At the r²SCAN+SOC level, Hf₄TeS in Amm2, orthorhombic shows a N(E) within ~0.4 eV of EF of 0.427 states/eV per atom. According to AM05, B₇N₅P₂ in R3m, rhombohedral has a N(E) within ~0.4 eV of EF of 0.055 states/eV per atom. According to DFT (PBEsol), BiFeTi₃Sc₃Sb in P6̄2c, hexagonal has a N(E) within ~0.4 eV of EF of 1.098 states/eV per atom, an electron spin polarization in an energy window around EF of 4.65 %, a maximum atom-resolved spin moment of 0.911 μB and an energy difference ΔE with respect to the P6̄ ordered configuration of 1.703 meV atom⁻¹. According to r²SCAN+rVV10, PtTaSi in Pnma, orthorhombic has a N(E) within ~0.4 eV of EF of 0.482 states/eV per atom. At the rVV10 level, Nb₂TiHfSe₂Te₆ in P1, triclinic shows a N(E) within ~0.4 eV of EF of 0.620 states/eV per atom. At the DFT (r2SCAN) level, Ga₃MoZr₄ in I4/mcm, tetragonal (at 4 GPa) shows a N(E) within ~0.4 eV of EF of 0.844 states/eV per atom. According to DFT (PBEsol), SnCrS₂ in R3̄m, rhombohedral (all spins aligned parallel) has a N(E) within ~0.4 eV of EF of 0.508 states/eV per atom, an electron spin polarization in an energy window around EF of 70.34 % and a maximum atom-resolved spin moment of 2.492 μB. At the HSEsol level, WNbV₁₀ in P2/m, monoclinic shows a N(E) within ~0.4 eV of EF of 1.138 states/eV per atom. At the rev-vdW-DF2 level, Ta₂Sn₂Se₇Te in Pm, monoclinic shows a N(E) within ~0.4 eV of EF of 0.459 states/eV per atom. According to rev-vdW-DF2, Pt₄Zr₂HfGe₄ in Immm, orthorhombic (at 8 GPa) (remark: doubtful: the average over energy may be far from the value at the Fermi level itself, and can even change the other way) has a N(E) within ~0.4 eV of EF of 0.342 states/eV per atom. At the r²SCAN+SOC level, SnAl₅Ag₁₂ in P6̄2m, hexagonal shows a N(E) within ~0.4 eV of EF of 0.285 states/eV per atom. At the DFT (LDA) level, W₂Nb₂S₇Se in P3m1, trigonal ([11̄00]–[0001] shear strain: +1.8%) shows a N(E) within ~0.4 eV of EF of 0.379 states/eV per atom. At the LAK level, Sn₃PdAgAu₇ in Imm2, orthorhombic shows a N(E) within ~0.4 eV of EF of 0.266 states/eV per atom. At the HSE06+D3(BJ) level, Ga₂AuSb₃As₆ in P3m1, trigonal shows a N(E) within ~0.4 eV of EF of 0.253 states/eV per atom. At the AM05 level, CoRuSi₄ in R3̄m, rhombohedral (at 15 GPa) shows a N(E) within ~0.4 eV of EF of 0.362 states/eV per atom. According to DFT (PBEsol), RhZnTi₄ in P4/nmm, tetragonal (ε_[110] = -1.5%, uniaxial) has a N(E) within ~0.4 eV of EF of 0.728 states/eV per atom, an elastic strain energy of 1.839 meV atom⁻¹ and a σ (uniaxial, tension positive) of -2.216 GPa. According to r²SCAN+rVV10, Pt₃ZrSe₅Te₃ in P3m1, trigonal ([112̄0]–[11̄00] shear strain: +0.75%) has a N(E) within ~0.4 eV of EF of 0.294 states/eV per atom, an elastic strain energy of 0.193 meV atom⁻¹ and a shearing stress (τ) of 0.360 GPa. At the DFT (r2SCAN) level, FeOsSrO₆ in P3̄1m, trigonal (remark: not the ground state) shows a N(E) within ~0.4 eV of EF of 0.417 states/eV per atom, an electron spin polarization in an energy window around EF of -28.68 % and a maximum atom-resolved spin moment of 2.396 μB. At the DFT (LDA) level, VWSSe₂Te in P3m1, trigonal shows a N(E) within ~0.4 eV of EF of 0.452 states/eV per atom, an electron spin polarization in an energy window around EF of -7.83 % and a maximum atom-resolved spin moment of 0.688 μB. According to SG4, Y₆CAs₂S₃ in C2/m, monoclinic has a N(E) within ~0.4 eV of EF of 0.252 states/eV per atom. At the DFT (r2SCAN) level, Nb₂VCr₂N₅ in P1, triclinic (ordered P1 structure) (remark: doubtful: the cells may be in different spin or electronic states, so their differences needn't come from the stated change) shows a N(E) within ~0.4 eV of EF of 0.284 states/eV per atom, an electron spin polarization in an energy window around EF of 5.50 % and an energy difference ΔE with respect to the C2/m ordered configuration of 2.516 meV atom⁻¹. According to DFT (LDA), Ni₂CoRuSi₈ in R3̄m, rhombohedral has a N(E) within ~0.4 eV of EF of 0.275 states/eV per atom. At the DFT (r2SCAN) level, Al₃Cu₅Ru₄ in P3m1, trigonal shows a N(E) within ~0.4 eV of EF of 0.627 states/eV per atom. At the WC level, Na₂LiF₄ in Fd3̄m, cubic shows a N(E) within ~0.4 eV of EF of 1.788 states/eV per atom.